AuNiSn [P-62m, No. 189] (+1.6% biaxial strain parallel to (11-20)) was studied in r²SCAN, where its theoretical band gap E<sub>g</sub> equals 0.00 eV.
Within PET-OMAD-S (machine-learned potential), Si<sub>5</sub>C [P2/m, No. 10] (-2.25% biaxial strain parallel to (001)) is found to have an E<sub>strain</sub> of 12.34 meV per atom and a half-trace of the in-plane stress tensor (compression negative) of -5.552 GPa.
Within GW (G₀W₀@PBE), Cl [P2<sub>1</sub>/c, No. 14] is found to have a theoretical smallest valence-to-conduction band gap at the same k-point of 4.661 eV.
Within r²SCAN, Ca<sub>3</sub>Ag<sub>2</sub>In [P4/mmm, No. 123] (remark: doubtful) is found to have a density of electronic states g(E) within roughly 0.2 eV on either side of the Fermi level of 0.627 states/eV per atom, a Hill shear modulus of 21.39 GPa, a single-crystal elastic constant C11 of 59.13 GPa, a single-crystal elastic constant C12 of 27.69 GPa, a Poisson's ratio (Voigt–Reuss–Hill average) of 0.271 and a longitudinal wave velocity of the polycrystalline aggregate of 3.774 km s⁻¹.
Hg<sub>2</sub>Cd<sub>3</sub>Te<sub>5</sub> [R3m, No. 160] (+2% biaxial strain parallel to (11-20)) was studied in GGA-PBEsol, where its E<sub>strain</sub> equals 5.336 meV per atom and its half-trace of the in-plane stress tensor (compression negative) equals 1.308 GPa.
CrBrI2 [Ama2] was studied in PBEsol+DMFT (remark: not the ground state), where its maximum PM-phase persistent d-shell moment equals 3.266 μ_B and its largest instantaneous d-shell magnetic moment equals 3.455 μ_B.
Within HSE, LaY3Zn3Ga [R3m] (R3m order with 50% unlike pairs) is found to have a density of electronic states g(E) within roughly 0.4 eV on either side of the Fermi level of 0.654 states/eV per atom.
Within r²SCAN, HfTi<sub>3</sub>O<sub>8</sub> [Immm, No. 71] (remark: doubtful) is found to have an electron effective mass m* of 1.09 m_0.